Relaxed structures from a DFT study of S on Ge's site at the Lomer edge dislocation in Ge (Fd-3m)

They can include metastable forms and reference structures, such as a clean host or a free molecule. Learned potentials proposed many of the starting structures, and made any amorphous part.

The defect in the dipole's cell (Ge559S), relaxed in r2SCAN:
560
Lattice="19.962 -20.1924 -2.0262 19.9653 20.1924 1.9898 0 0 16.0607" pbc="T T T"
Ge 20.042 -18.036 -0.018
Ge 18.163 -16.55 -0.018
Ge 22.147 -16.592 -0.021
Ge 20.487 -12.271 -0.018
Ge 24.498 -12.274 -0.024
Ge 16.586 -12.209 -0.013
Ge 12.659 -12.084 -0.011
Ge 26.569 -10.853 -0.027
Ge 10.642 -10.766 -0.01
Ge 14.664 -10.759 -0.012
Ge 18.559 -10.79 -0.014
Ge 22.497 -10.822 -0.022
Ge 8.652 -6.773 -0.007
Ge 12.652 -6.767 -0.01
Ge 16.547 -6.575 0.002
Ge 20.407 -6.489 -0.017
Ge 24.447 -6.468 -0.03
Ge 28.59 -6.348 -0.046
Ge 32.666 -6.308 -0.033
Ge 10.65 -5.474 -0.009
Ge 6.788 -5.265 -0.008
Ge 14.518 -5.257 -0.009
Ge 18.39 -5.014 0.008
Ge 22.355 -5.047 -0.024
Ge 26.449 -5.012 -0.05
Ge 34.822 -4.956 -0.033
Ge 30.617 -4.783 -0.031
Ge 9.4 -1.312 -0.009
Ge 11.892 -1.312 -0.011
Ge 5.636 -0.823 -0.005
Ge 15.65 -0.816 -0.014
Ge 1.604 -0.746 -0.003
Ge 19.679 -0.743 -0.022
Ge 23.767 -0.749 0.036
Ge 37.492 -0.691 -0.036
Ge 27.835 -0.566 -0.017
Ge 33.387 -0.554 -0.031
Ge 26.352 -3.576 1.946
Ge 21.047 2.319 1.917
Ge 19.682 -19.445 1.989
Ge 22.329 -15.158 1.987
Ge 18.35 -15.133 1.99
Ge 20.389 -13.699 1.988
Ge 24.42 -13.74 1.984
Ge 16.513 -13.581 1.994
Ge 10.647 -9.428 1.998
Ge 14.67 -9.415 1.995
Ge 18.565 -9.394 1.994
Ge 22.505 -9.369 1.986
Ge 26.577 -9.352 1.981
Ge 30.615 -9.345 1.977
Ge 8.633 -8.105 2
Ge 12.66 -8.101 1.996
Ge 16.597 -7.967 1.996
Ge 20.495 -7.916 1.991
Ge 24.51 -7.925 1.984
Ge 28.596 -7.844 1.978
Ge 10.656 -4.172 1.998
Ge 6.876 -3.904 2
Ge 14.44 -3.893 1.998
Ge 18.235 -3.571 2.027
Ge 22.244 -3.602 1.974
Ge 34.956 -3.493 1.976
Ge 30.623 -3.243 1.976
Ge 8.88 -2.601 1.998
Ge 12.429 -2.595 1.998
Ge 5.197 -2.22 2.003
Ge 16.117 -2.202 1.999
Ge 24.224 -2.192 2.023
Ge 20.156 -2.092 2.002
Ge 37.151 -2.11 1.972
Ge 28.263 -1.991 1.984
Ge 32.985 -1.973 1.976
Ge 8.268 1.97 2.001
Ge 12.99 1.976 1.991
Ge 4.101 2.111 2.005
Ge 17.125 2.141 1.974
Ge 25.138 2.156 2.029
Ge 36.055 2.222 1.974
Ge 28.823 2.587 1.988
Ge 32.372 2.6 1.981
Ge 10.629 3.241 1.996
Ge 6.297 3.494 2.001
Ge 14.944 3.515 1.989
Ge 23.077 3.616 2.022
Ge 18.967 3.709 1.962
Ge 26.8 3.87 1.996
Ge 34.375 3.906 1.978
Ge 30.593 4.169 1.981
Ge 8.619 7.823 1.998
Ge 12.666 7.829 1.993
Ge 16.736 7.946 1.986
Ge 20.76 7.931 1.984
Ge 24.665 7.98 1.984
Ge 28.595 8.099 1.982
Ge 10.644 9.331 1.995
Ge 14.67 9.36 1.991
Ge 18.749 9.38 1.99
Ge 22.695 9.403 1.985
Ge 26.592 9.424 1.983
Ge 24.741 13.584 1.983
Ge 16.833 13.743 1.992
Ge 20.864 13.703 1.988
Ge 22.904 15.135 1.987
Ge 18.923 15.161 1.99
Ge 20.042 -18.036 3.997
Ge 18.164 -16.55 3.997
Ge 22.147 -16.592 3.994
Ge 20.488 -12.271 3.996
Ge 24.499 -12.274 3.991
Ge 16.586 -12.209 4.001
Ge 12.659 -12.084 4.003
Ge 26.57 -10.853 3.99
Ge 10.642 -10.766 4.005
Ge 14.664 -10.759 4.001
Ge 18.559 -10.791 3.999
Ge 22.499 -10.822 3.993
Ge 8.652 -6.773 4.007
Ge 12.65 -6.768 4.003
Ge 16.535 -6.59 4.001
Ge 20.414 -6.484 3.996
Ge 24.446 -6.457 3.992
Ge 28.581 -6.335 3.988
Ge 32.664 -6.307 3.986
Ge 10.65 -5.475 4.005
Ge 6.787 -5.265 4.007
Ge 14.516 -5.259 4.003
Ge 18.379 -5.04 3.998
Ge 22.357 -5.029 3.995
Ge 26.442 -4.988 3.991
Ge 34.822 -4.956 3.983
Ge 30.617 -4.779 3.986
Ge 9.401 -1.312 4.006
Ge 11.892 -1.31 4.005
Ge 23.629 -0.889 3.997
Ge 5.636 -0.823 4.011
Ge 15.638 -0.806 4
Ge 1.605 -0.746 4.013
Ge 37.492 -0.691 3.979
Ge 19.653 -0.63 3.997
Ge 27.816 -0.579 3.989
Ge 33.39 -0.555 3.983
Ge 7.865 0.553 4.009
Ge 13.409 0.569 4.002
Ge 3.76 0.693 4.013
Ge 25.5 0.659 3.993
Ge 17.472 0.759 3.999
Ge 35.615 0.823 3.981
S 21.17 1.162 3.994
Ge 29.357 1.285 3.987
Ge 31.851 1.308 3.987
Ge 10.635 4.776 4.005
Ge 6.43 4.956 4.009
Ge 14.832 4.972 4.001
Ge 18.871 5.101 3.997
Ge 22.887 5.074 3.994
Ge 26.74 5.253 3.989
Ge 34.467 5.267 3.985
Ge 30.606 5.474 3.987
Ge 8.587 6.307 4.006
Ge 12.68 6.316 4.003
Ge 16.786 6.495 4
Ge 20.848 6.51 3.996
Ge 24.737 6.61 3.991
Ge 28.604 6.766 3.989
Ge 32.603 6.775 3.985
Ge 18.755 10.83 3.999
Ge 22.696 10.797 3.993
Ge 26.594 10.764 3.991
Ge 14.681 10.859 4.002
Ge 24.671 12.213 3.991
Ge 16.753 12.278 4
Ge 20.767 12.276 3.996
Ge 12.67 12.369 4.003
Ge 19.105 16.595 3.998
Ge 23.088 16.553 3.995
Ge 21.21 18.038 3.995
Ge 19.682 -19.444 6.005
Ge 22.33 -15.158 6.002
Ge 18.35 -15.132 6.005
Ge 20.389 -13.699 6.003
Ge 24.42 -13.74 5.999
Ge 16.513 -13.581 6.008
Ge 10.647 -9.428 6.012
Ge 14.67 -9.416 6.008
Ge 18.565 -9.394 6.006
Ge 22.505 -9.369 6.001
Ge 26.577 -9.352 5.998
Ge 30.616 -9.345 5.997
Ge 8.634 -8.105 6.015
Ge 12.66 -8.101 6.01
Ge 16.597 -7.968 6.006
Ge 20.495 -7.916 6.002
Ge 24.51 -7.925 5.999
Ge 28.596 -7.844 5.999
Ge 10.656 -4.173 6.013
Ge 6.876 -3.905 6.015
Ge 14.44 -3.894 6.009
Ge 18.236 -3.57 5.968
Ge 22.244 -3.603 6.016
Ge 26.352 -3.575 6.036
Ge 34.956 -3.493 5.991
Ge 30.622 -3.242 5.996
Ge 8.88 -2.601 6.013
Ge 12.429 -2.597 6.013
Ge 5.197 -2.221 6.018
Ge 16.117 -2.203 6.001
Ge 24.225 -2.193 5.969
Ge 20.158 -2.092 5.992
Ge 37.151 -2.11 5.987
Ge 28.263 -1.99 5.995
Ge 32.984 -1.973 5.99
Ge 8.268 1.97 6.017
Ge 12.99 1.977 6.013
Ge 4.101 2.111 6.02
Ge 17.123 2.142 6.023
Ge 25.138 2.156 5.956
Ge 36.055 2.221 5.989
Ge 28.821 2.586 5.986
Ge 32.372 2.6 5.992
Ge 10.629 3.242 6.014
Ge 6.297 3.495 6.016
Ge 14.941 3.518 6.016
Ge 23.077 3.616 5.967
Ge 18.966 3.709 6.033
Ge 26.8 3.871 5.982
Ge 34.375 3.905 5.992
Ge 30.592 4.168 5.992
Ge 8.619 7.823 6.015
Ge 12.666 7.83 6.013
Ge 16.736 7.947 6.014
Ge 20.76 7.931 6.007
Ge 24.665 7.98 5.999
Ge 28.595 8.098 5.996
Ge 10.645 9.332 6.014
Ge 14.67 9.361 6.012
Ge 18.749 9.38 6.008
Ge 22.695 9.403 6
Ge 26.592 9.424 5.999
Ge 24.741 13.584 5.999
Ge 16.832 13.743 6.009
Ge 20.864 13.703 6.004
Ge 22.904 15.135 6.002
Ge 18.923 15.161 6.005
Ge 21.047 2.319 6.072
Ge 20.044 -18.036 8.012
Ge 22.149 -16.592 8.009
Ge 18.166 -16.55 8.012
Ge 20.487 -12.271 8.011
Ge 24.499 -12.274 8.007
Ge 16.586 -12.209 8.015
Ge 12.658 -12.085 8.017
Ge 26.569 -10.854 8.006
Ge 14.663 -10.759 8.015
Ge 18.558 -10.79 8.013
Ge 22.498 -10.822 8.008
Ge 8.651 -6.776 8.023
Ge 12.651 -6.769 8.017
Ge 16.546 -6.576 8.001
Ge 20.406 -6.489 8.009
Ge 24.447 -6.468 8.013
Ge 28.59 -6.346 8.022
Ge 32.664 -6.305 8.002
Ge 10.649 -5.476 8.021
Ge 6.788 -5.266 8.022
Ge 14.517 -5.258 8.015
Ge 18.39 -5.014 7.988
Ge 22.354 -5.047 8.014
Ge 26.449 -5.012 8.031
Ge 34.822 -4.955 7.999
Ge 30.616 -4.781 8.002
Ge 9.4 -1.312 8.02
Ge 11.892 -1.312 8.021
Ge 5.636 -0.822 8.026
Ge 15.65 -0.816 8.012
Ge 1.604 -0.746 8.028
Ge 19.68 -0.744 8.016
Ge 23.767 -0.748 7.955
Ge 37.492 -0.691 7.994
Ge 27.835 -0.566 7.998
Ge 33.387 -0.554 7.997
Ge 7.865 0.553 8.024
Ge 13.419 0.559 8.017
Ge 3.76 0.693 8.028
Ge 17.519 0.708 8.014
Ge 21.574 0.727 7.966
Ge 25.601 0.813 8.001
Ge 35.614 0.824 7.997
Ge 29.359 1.309 8
Ge 31.851 1.312 8
Ge 10.637 4.777 8.023
Ge 6.431 4.956 8.024
Ge 14.835 4.972 8.026
Ge 22.877 5.035 7.996
Ge 26.734 5.242 7.991
Ge 34.467 5.267 8
Ge 30.604 5.472 7.999
Ge 8.588 6.307 8.023
Ge 12.682 6.315 8.023
Ge 16.789 6.492 8.031
Ge 20.853 6.5 8.012
Ge 24.723 6.59 7.993
Ge 28.598 6.759 7.998
Ge 32.602 6.775 7.998
Ge 18.756 10.829 8.017
Ge 22.697 10.796 8.009
Ge 26.594 10.764 8.006
Ge 14.682 10.858 8.021
Ge 24.671 12.213 8.006
Ge 16.754 12.278 8.017
Ge 20.768 12.276 8.011
Ge 12.671 12.369 8.021
Ge 19.105 16.595 8.013
Ge 23.088 16.552 8.01
Ge 21.21 18.038 8.01
Ge 18.875 5.095 8.053
Ge 19.682 -19.444 10.02
Ge 22.33 -15.158 10.017
Ge 18.351 -15.132 10.021
Ge 20.39 -13.699 10.018
Ge 24.421 -13.742 10.014
Ge 16.515 -13.58 10.024
Ge 10.645 -9.433 10.027
Ge 14.673 -9.411 10.018
Ge 18.561 -9.395 10.021
Ge 22.501 -9.371 10.017
Ge 26.577 -9.353 10.016
Ge 30.618 -9.35 10.018
Ge 8.629 -8.112 10.029
Ge 12.658 -8.103 10.025
Ge 16.6 -7.958 10.012
Ge 20.49 -7.917 10.018
Ge 24.507 -7.93 10.018
Ge 28.6 -7.851 10.023
Ge 10.648 -4.174 10.028
Ge 6.873 -3.904 10.03
Ge 14.426 -3.899 10.025
Ge 18.182 -3.63 10.018
Ge 22.167 -3.609 10.015
Ge 26.281 -3.511 10.009
Ge 34.951 -3.492 10.006
Ge 30.611 -3.243 10.009
Ge 8.875 -2.599 10.028
Ge 12.42 -2.6 10.028
Ge 5.194 -2.22 10.033
Ge 16.103 -2.213 10.021
Ge 20.064 -2.153 10.023
Ge 24.076 -2.117 10.005
Ge 37.148 -2.109 10.002
Ge 28.242 -1.975 10.011
Ge 32.978 -1.969 10.006
Ge 8.272 1.969 10.032
Ge 13.012 1.972 10.025
Ge 4.103 2.111 10.035
Ge 17.18 2.12 10.023
Ge 21.209 2.161 9.993
Ge 25.158 2.206 10.011
Ge 36.058 2.222 10.004
Ge 28.836 2.599 10.009
Ge 32.379 2.599 10.008
Ge 10.64 3.238 10.028
Ge 6.3 3.493 10.031
Ge 14.98 3.499 10.025
Ge 19.093 3.609 10.019
Ge 23.088 3.638 10.015
Ge 26.829 3.898 10.011
Ge 34.38 3.906 10.008
Ge 30.607 4.175 10.01
Ge 8.619 7.823 10.031
Ge 12.667 7.83 10.031
Ge 16.739 7.944 10.037
Ge 20.766 7.926 10.021
Ge 24.66 7.965 10.006
Ge 28.593 8.093 10.007
Ge 10.645 9.332 10.032
Ge 14.672 9.359 10.032
Ge 18.753 9.376 10.023
Ge 22.698 9.4 10.015
Ge 26.588 9.414 10.008
Ge 30.605 9.423 10.007
Ge 24.741 13.583 10.014
Ge 16.833 13.744 10.024
Ge 20.865 13.703 10.02
Ge 22.904 15.134 10.017
Ge 18.924 15.161 10.02
Ge 20.044 -18.036 12.027
Ge 22.148 -16.592 12.024
Ge 18.166 -16.55 12.028
Ge 20.485 -12.271 12.027
Ge 24.498 -12.276 12.021
Ge 16.585 -12.208 12.032
Ge 12.664 -12.078 12.035
Ge 26.57 -10.858 12.02
Ge 10.642 -10.767 12.038
Ge 18.556 -10.789 12.03
Ge 22.496 -10.824 12.023
Ge 14.67 -10.748 12.033
Ge 8.648 -6.777 12.035
Ge 12.645 -6.771 12.033
Ge 16.526 -6.601 12.032
Ge 20.398 -6.491 12.026
Ge 24.433 -6.458 12.022
Ge 28.564 -6.318 12.018
Ge 32.659 -6.304 12.016
Ge 10.645 -5.477 12.034
Ge 6.786 -5.266 12.037
Ge 14.511 -5.262 12.033
Ge 18.362 -5.05 12.028
Ge 22.34 -5.037 12.026
Ge 26.405 -4.963 12.021
Ge 34.818 -4.954 12.013
Ge 30.608 -4.777 12.017
Ge 9.4 -1.311 12.036
Ge 11.893 -1.311 12.035
Ge 5.636 -0.823 12.041
Ge 15.655 -0.817 12.03
Ge 1.604 -0.746 12.043
Ge 19.69 -0.742 12.028
Ge 23.735 -0.709 12.026
Ge 37.492 -0.691 12.01
Ge 27.832 -0.561 12.021
Ge 33.387 -0.554 12.014
Ge 7.864 0.553 12.039
Ge 13.425 0.557 12.032
Ge 3.76 0.693 12.043
Ge 17.531 0.699 12.028
Ge 21.577 0.745 12.025
Ge 25.602 0.816 12.023
Ge 35.615 0.824 12.011
Ge 29.361 1.31 12.018
Ge 31.853 1.312 12.017
Ge 10.643 4.773 12.035
Ge 6.433 4.955 12.039
Ge 14.852 4.96 12.03
Ge 18.92 5.042 12.028
Ge 22.897 5.055 12.025
Ge 26.747 5.26 12.02
Ge 34.469 5.268 12.016
Ge 30.612 5.478 12.019
Ge 8.591 6.303 12.037
Ge 12.695 6.305 12.033
Ge 16.822 6.459 12.031
Ge 20.862 6.495 12.027
Ge 24.735 6.604 12.022
Ge 28.61 6.769 12.02
Ge 32.608 6.78 12.017
Ge 18.758 10.828 12.029
Ge 22.699 10.794 12.023
Ge 26.589 10.753 12.021
Ge 14.678 10.864 12.033
Ge 24.673 12.211 12.021
Ge 16.755 12.277 12.031
Ge 20.77 12.274 12.026
Ge 12.668 12.372 12.035
Ge 19.103 16.595 12.028
Ge 23.086 16.553 12.025
Ge 21.208 18.038 12.025
Ge 19.682 -19.444 14.035
Ge 22.329 -15.158 14.033
Ge 18.349 -15.132 14.036
Ge 20.388 -13.699 14.034
Ge 24.419 -13.741 14.029
Ge 16.513 -13.58 14.04
Ge 10.648 -9.427 14.044
Ge 14.674 -9.409 14.046
Ge 18.562 -9.395 14.039
Ge 22.501 -9.371 14.03
Ge 26.577 -9.354 14.024
Ge 30.619 -9.351 14.015
Ge 8.634 -8.105 14.045
Ge 12.661 -8.099 14.043
Ge 20.49 -7.917 14.036
Ge 24.508 -7.93 14.026
Ge 28.601 -7.852 14.014
Ge 10.647 -4.175 14.042
Ge 6.873 -3.905 14.045
Ge 14.426 -3.9 14.041
Ge 18.181 -3.63 14.038
Ge 22.167 -3.609 14.035
Ge 26.281 -3.512 14.033
Ge 34.951 -3.492 14.021
Ge 30.611 -3.243 14.025
Ge 8.875 -2.599 14.043
Ge 12.42 -2.601 14.042
Ge 5.194 -2.221 14.048
Ge 16.103 -2.213 14.039
Ge 20.064 -2.153 14.032
Ge 24.076 -2.117 14.046
Ge 37.148 -2.11 14.017
Ge 28.241 -1.975 14.031
Ge 32.978 -1.97 14.022
Ge 8.272 1.969 14.046
Ge 13.011 1.972 14.039
Ge 17.179 2.12 14.032
Ge 25.157 2.206 14.035
Ge 36.058 2.221 14.02
Ge 28.836 2.598 14.027
Ge 32.379 2.599 14.026
Ge 10.64 3.238 14.042
Ge 6.3 3.493 14.046
Ge 14.979 3.5 14.038
Ge 19.093 3.609 14.037
Ge 23.088 3.638 14.035
Ge 26.829 3.897 14.028
Ge 34.38 3.906 14.023
Ge 30.607 4.174 14.026
Ge 8.622 7.82 14.044
Ge 12.673 7.821 14.038
Ge 16.739 7.944 14.025
Ge 20.767 7.926 14.031
Ge 24.661 7.966 14.037
Ge 28.595 8.094 14.032
Ge 10.654 9.319 14.042
Ge 14.673 9.358 14.033
Ge 18.754 9.375 14.036
Ge 22.698 9.4 14.031
Ge 26.589 9.415 14.034
Ge 24.74 13.583 14.028
Ge 16.831 13.745 14.038
Ge 20.863 13.703 14.034
Ge 22.903 15.134 14.032
Ge 18.922 15.161 14.035
Ge 16.602 -7.957 14.051
Ge 4.103 2.111 14.05
Ge 21.209 2.161 14.058
Ge 13.419 0.559 16.047
Ge 17.518 0.708 16.042
Ge 25.6 0.813 16.046
Ge 35.614 0.824 16.026
Ge 29.359 1.308 16.035
Ge 31.851 1.311 16.034
Ge 10.638 4.775 16.049
Ge 14.837 4.969 16.039
Ge 18.875 5.095 16.002
Ge 26.735 5.242 16.048
Ge 34.467 5.268 16.031
Ge 30.606 5.474 16.035
Ge 12.685 6.311 16.047
Ge 16.789 6.492 16.03
Ge 20.853 6.5 16.041
Ge 24.723 6.59 16.049
Ge 28.599 6.759 16.041
Ge 32.604 6.778 16.031
Ge 18.756 10.829 16.042
Ge 22.697 10.797 16.038
Ge 26.595 10.764 16.036
Ge 14.683 10.858 16.043
Ge 24.671 12.213 16.037
Ge 16.754 12.278 16.045
Ge 20.768 12.276 16.04
Ge 12.671 12.367 16.046
Ge 19.103 16.595 16.043
Ge 23.086 16.552 16.04
Ge 21.208 18.038 16.04
Ge 7.865 0.553 16.054
Ge 3.76 0.693 16.058
Ge 21.574 0.726 16.083
Ge 6.431 4.955 16.054
Ge 22.877 5.036 16.053
Ge 8.588 6.305 16.052
